double-layer Zr2SiAsTe2 / r2SCAN+rVV10 / layer-breathing force constant per unit area (Kz): 48.7 GPa/nm / shear stiffness: 24.5 GPa/nm / interlayer gap between outermost atomic planes: 3.13 Å